r²SCAN predicts that a nearest-neighbor F_O–N_i pair in m-hafnia (charge 0, on the O site with 3 Hf at 2.04 to 2.14 Å, atom: F with 3 Hf at 2.18 to 2.24 Å and 6 O at 2.28 to 2.65 Å, part of the defect) has a net Bader charge on F in the ground state of -0.78 e. r2SCAN on r2SCAN+rVV10 geometries gives a surface Ru atom (bonded to O and 9 Ru, and to N of the adsorbate; 1.1 Å below the adsorbate-free surface's top heavy atom; one of 2 alike) beside the adsorbed product of the step N2H4 → NHNH2* + H* (N2H4 dissociates at a bond to H) on Ru(0001), with a quarter layer of O in hcp hollows (2×2) (coverage 0.99 per nm²) (remark: the product may have lower forms) a Ru Bader charge (ground state) of 0.38 e and a final-state partial charge on Ru from Bader analysis, including the charge of the core hole of 0.06 e. RPBE//rev-vdW-DF2 gives the fragmentation of surface-bound CH3CH into surface-bound CH3 and CH on the silicon-terminated (10-11) face of MoSi2 in its hexagonal form (remark: not checked against measurements) a ΔE_rxn (species adsorbed separately) of 0.13 eV. r2SCAN+rVV10 predicts that the reaction O-AlEt2* → O-Al(CH2CH2)* + C2H6 (hydrogen transfer between ligands; following O-H* + AlEt3 → O-AlEt2* + C2H6; the grafted Al is bonded to one O and one OH of the surface) on α-cristobalite SiO2(101) terminated by 4.9 non-geminal single silanol groups per nm² (cell cross-section 1.63 nm² parallel to the surface) has a d_Al-C (new bond, final state) of 1.89 angstrom. r²SCAN predicts that a nearest-neighbor In_Si–O_i pair in Si (silicon) (net charge +1 e) (remark: such values missed their lab check; one k-point can split like atoms by about 0.3 eV; the frozen core may make Si's shifts 10 to 20% too large) has an initial-state Si 2p core-level shift ΔE_B with respect to the perfect crystal for the atom at 1.9 Å from the defect centre of 1.36 eV, an initial-state Si 2p core-level shift ΔE_B with respect to the perfect crystal for the atom at 2.8 Å from the defect centre of 0.91 eV, an initial-state Si 2p BE shift vs. the perfect crystal (avg. of 2 atoms, 2.9 Å from defect center) of -0.08 eV, an initial-state Si 2p core-level shift ΔE_B with respect to the perfect crystal for the atom at 3.4 Å from the defect centre of 0.50 eV, an initial-state Si 2p BE shift vs. the perfect crystal (avg. of 2 atoms, 3.5 Å from defect center) of 0.34 eV and an initial-state Si 2p core-level shift ΔE_B with respect to the perfect crystal for the atom at 3.6 Å from the defect centre of 0.18 eV. r²SCAN predicts that the antipolar Pbca phase of HfO2 with 3.12% of anion sites occupied by N and 1.56% of O sites left vacant for charge compensation (Hf32O61N2 supercell, zero stress) (remark: not checked against measurements) has an energy above the polar orthorhombic phase (Pca2_1) of -13.0 meV per formula unit. LAK on r2SCAN geometries predicts that an In atom (bonded to 6 O; 3.45 Å from the defect) at interstitial H (charge +1; as a hydroxyl; nearest metals In at 2.4 Å, In at 2.6 Å, In at 2.8 Å, In at 2.9 Å and In at 3.4 Å) in non-crystalline In–Ga–Zn oxide with [In]:[Ga]:[Zn] = 3:1:2 (remark: such values missed their lab check, which had only other elements; a learned potential made the glass) has a C_Q (e²qQ/h) of ¹¹⁵In of 202 MHz. ωB97X-D3(BJ) predicts that the formation of atomic Cu and CH3I from CuI and CH3 by gas-phase abstraction has a newly formed C–I bond distance in product 2 of 2.12 angstrom, a Mayer bond order (MBO) of the newly formed C–I bond in the second product of 1.05 and a C Hirshfeld charge (product 2) of -0.12 e. ωB97M-V/SMD//B3LYP-D4 predicts that the aqueous cleavage of the Si-O bond of Si(OSiH3)F2-OSiH3 (a cluster model of SiO2) by HF2⁻ (3 further explicit waters, etchant at 1 mol/L, associative path) (remark: this method missed its lab check) has a contribution of the gas-phase electronic energy to Δ‡G at T = 25 °C of -48.4 kJ/mol, a continuum solvation correction ΔΔG_solv to the free-energy barrier at 25 °C of -0.4 kJ/mol, a ZPE correction to the activation free energy at 25 °C of 9.2 kJ/mol, a thermal enthalpy contribution to the Gibbs free energy of activation at 25 °C of -3.0 kJ/mol and an entropy term (-TΔS) of the free energy barrier at 25 °C of 65.7 kJ/mol. r2SCAN+rVV10 gives a free-standing TiO2(101) thin film (rutile, P42/mnm, 6 cation layers) (ε_∥ = -2% (biaxial), no surface passivation) (remark: not checked against measurements) a layer-averaged bond length for cation layer 1 (layer 1 outermost, both faces averaged) of 1.878 angstrom, a layer-averaged bond length for cation layer 2 (layer 1 outermost, both faces averaged) of 1.931 angstrom and a layer-averaged bond length for cation layer 3 (layer 1 outermost, both faces averaged) of 1.938 angstrom. HSE06 (relaxed in HSE06) gives a +2 charged peroxide defect (self-trapped holes) in amorphous indium gallium zinc oxide (In:Ga:Zn = 1:2:1) (averaged over VBM sites) (remark: a learned potential made the glass; not checked against measurements, and a related check on crystals missed) an effective Hubbard correlation energy U of the defect of -0.77 eV. ωB97X-D3(BJ) predicts that the gas-phase reaction H2O + cyclo[NHSiH2NHSiH2] → NH2SiH2NHSiH2OH (second reactant: a molecular model of a silazane ring of two Si; surface modeled: silicon nitride) (remark: a structure keeps a stray imaginary mode) has a R_Si–N (reacting bond in reactant 2) of 1.73 angstrom, a Mayer bond order of the reacting Si-N bond in the second reactant of 1.05 and a Hirshfeld charge of the reacting Si atom in the second reactant of 0.42 e. LAK ΔSCF on r2SCAN geometries gives an In atom (neighbours O at 2.02, 2.07, 2.12, 2.13 and 2.64 Å; nearest metal Zn at 3.03 Å; 2.85 Å from the defect) at interstitial H (charge +1; as a hydroxyl; nearest metals Ga at 2.3 Å, Ga at 2.3 Å, Zn at 2.5 Å, In at 2.9 Å and In at 3.0 Å) in InGaZnO4 (amorphous, low density, 5.53 g/cm³) (remark: not checked against measurements; a learned potential made the glass; includes a lasting rearrangement of the glass; without the cell's charged background, about 0.2 eV higher per unit of positive charge) an In 3d core-level binding energy shift relative to the In average in the defect-free film of 0.03 eV. harmonic transition-state theory on rev-vdW-DF2 gives CoSi(100), Co/Si-terminated: SiH2SiH2* → 2 SiH2* (remark: this method missed its lab check on barriers; the saddle has no imaginary mode on a rigid slab) a log10 k_fwd (s⁻¹) at 200 °C of 6.4, a log10 k_fwd (s⁻¹) at 300 °C of 7.6, a log10 k_fwd (s⁻¹) at 400 °C of 8.5 and a common logarithm of the rate constant of the back reaction in s⁻¹ per site, at 300 °C and unit coverages of 9.7. r²SCAN gives Fe_Ga in GaN (gallium(III) nitride) (μ_tot(q = 0) = 5 μB, μ_tot(q = -1) = 4 μB) (remark: one charge would lose its carrier to a band; this level is far from its measurements; such values missed their lab check) a full width at half maximum of the emission band at 0 K for hole capture at charge -1 of 0.43 eV. harmonic transition-state theory on rev-vdW-DF2 gives the reaction cyclo[CCHCHCHCHCH]* → CHCHCHCHCHC* on Ru/Si-terminated CsCl-type RuSi(110) (remark: this method missed its lab check on barriers) a log10 k_fwd (s⁻¹) at 200 °C of -2.6, a log10 k_fwd (s⁻¹) at 300 °C of 0.1, a log10 k_fwd (s⁻¹) at 400 °C of 2.0 and a decadic logarithm of the backward rate coefficient in s⁻¹ at 300 °C of 8.5. PBEsol predicts that a single Cu atom adsorbed on a pseudomorphic W bilayer on Mo(110) (remark: the same calculation in r2SCAN+rVV10 missed its lab check on metal adatoms; the added element's arrangement is assumed) has an adsorption energy referenced to the isolated gas-phase atom (negative if bound) of -3.820 eV. r2SCAN+rVV10 gives a free-standing (101) film of 8 cation layers cut from polar orthorhombic (Pca21) Hf0.5Zr0.5O2 (polar axis c, Hf and Zr in alternate planes, with 3 × (O replaced by NH) on each face per 37 Å² cell) (remark: not checked against measurements; it may have no barrier to the lower form; only metastable) a distance between cation planes 7 and 8, counting from the positively polarised side of 1.630 angstrom. rev-vdW-DF2 on r2SCAN+rVV10 geometries gives Sn adatom on a free-standing 1H-MoS2 monolayer with a V_S2 column vacancy (top and bottom S of the same column missing) (remark: not checked against measurements; the top is a crossing of two electronic states; assumes that the spin changes freely) an E_b for penetration through the sheet, from the landing site of 3.84 eV. ωB97M-V/C-PCM//B3LYP-D4 gives the aqueous oxidation of the Si-Si bond of Si(OH)3-SiH2BH3⁻ (a cluster model of boron-doped silicon) by H2O2 (3 further explicit waters, etchant at 1 mol/L, multistep oxidation) (remark: this method missed its lab check; the change with temperature is unreliable; a lower path may exist) a log10(k_Eyring/s⁻¹) per bond at 80 °C with 1 mol/L etchant of -8.3. LAK on r2SCAN geometries predicts that an In atom (bonded to 6 O; 3.20 Å from the defect) at interstitial H (charge -1; as a hydroxyl; nearest metals Ga at 2.4 Å, In at 2.7 Å, In at 2.8 Å, In at 2.8 Å and In at 3.2 Å) in a-InGaO (In:Ga = 2:1) (remark: such values missed their lab check, which had only other elements; a learned potential made the glass; it may ionize in a larger cell; metals trap two of the electrons, and in HSE06 such forms are almost never as stable as charge +1) has a C_Q (e²qQ/h) of ¹¹⁵In of -187 MHz. PBEsol on rescaled r2SCAN geometries gives I trapped at a vacancy in Rh (Fm-3m) (vacancies in equilibrium, under 1 bar each of HI and H2, if no compound forms) (remark: not checked against measurements) a common logarithm of the equilibrium I-to-host atom ratio in solid solution at 100 °C of -36.1, a common logarithm of the equilibrium I-to-host atom ratio in solid solution at 400 °C of -22.3 and a common logarithm of the equilibrium I-to-host atom ratio in solid solution at 800 °C of -15.8. RPBE ΔSCF on r2SCAN+rVV10 geometries predicts that an S atom (bonded to H and C, and to Ti of the surface) of intact adsorbed BuSH on clean TiN(100) surface (coverage 0.86 × 10¹⁴ cm⁻²) (remark: not checked against measurements) has a core-level S 2p3/2 binding-energy shift (relative to S bonded to H and C in gaseous BuSH, after adding the adsorbate-free surface's work function) of -2.11 eV. transition-state theory on RPBE//r2SCAN+rVV10 gives the reaction SiH2* → SiH* + H* (decomposition of an adsorbed fragment; the group's H moves to a surface Ge atom that is bonded to its site) bridging neighbouring atoms of two dimers in one row (Ge and Ge) on otherwise clean germanium (001)-(2×1) surface (cell cross-section 2.56 nm² parallel to the surface) (remark: r2SCAN+rVV10 missed its lab check on barriers) a log10(k/s⁻¹) at 300 °C of 3.7, a log10(k/s⁻¹) at 400 °C of 5.1 and a log10(k/s⁻¹) at 500 °C of 6.2.